C4 Ni1 Sc3 in Immm, (100) surface, 5.1 Å thick film
functional: r2SCAN+rVV10
electron work function: 3.91 eV

Ag2 Ba1 Sr1 Zn2 in P-3m1, (11-20) surface, 6.9 Å thick film
functional: HSE
electron work function: 2.90 eV